Computed values

| Formula | Symmetry | System | experiment | Method | Bulk modulus B [GPa] |
|---|---|---|---|---|---|
| Al | - | - | bulk modulus 76 GPa (polycrystal, average value) | LDA | 85 |
| Br3GeRb | #221 | on the lattice of RbSnBr3 | - | PET-OMat-S (machine-learned potential) | 10 |